With r2SCAN + a Boltzmann size-effect model, we obtain for RhBe (Pm-3m) ((111) top surface, current along [10-1], single crystal with fully diffuse surfaces) (remark: not checked against measurements; its bulk resistivity comes from a calculation that missed its lab check) a resistivity of a 5 nm wide square wire at 295 K of 17.3 uOhm cm, a resistivity of a 10 nm wide square wire at 295 K of 11.5 uOhm cm and a resistivity of a 20 nm wide square wire at 295 K of 8.60 uOhm cm.
Calculations on InPd3 (#221) ((111) single crystal, in-plane transport perpendicular to [10-1], fully diffuse surface scattering (p = 0)) with r2SCAN + a Boltzmann size-effect model (remark: not checked against measurements; its bulk resistivity comes from a calculation that missed its lab check) yield a resistivity of a 5 nm wide square wire at 295 K of 30.0 uOhm cm, a resistivity of a 10 nm wide square wire at 295 K of 20.4 uOhm cm and a resistivity of a 20 nm wide square wire at 295 K of 15.3 uOhm cm.
Calculations on Heusler AlTiCu2 (single-crystalline, (001) top surface, I ∥ [110], specularity parameter p = 0 at all surfaces) with r2SCAN + a Boltzmann size-effect model (remark: not checked against measurements; its bulk resistivity comes from a calculation that missed its lab check) yield a resistivity of a 5 nm wide square wire at 295 K of 40.2 uOhm cm, a resistivity of a 10 nm wide square wire at 295 K of 27.0 uOhm cm and a resistivity of a 20 nm wide square wire at 295 K of 20.7 uOhm cm.
Calculations on V3B4 (#71) (single-crystalline, (111) top surface, I ∥ [1-10], specularity parameter p = 0 at all surfaces) with r2SCAN + a Boltzmann size-effect model (remark: not checked against measurements; its bulk resistivity comes from a calculation that missed its lab check) yield a resistivity of a 5 nm wide square wire at 295 K of 24.7 uOhm cm, a resistivity of a 10 nm wide square wire at 295 K of 17.2 uOhm cm and a resistivity of a 20 nm wide square wire at 295 K of 13.4 uOhm cm.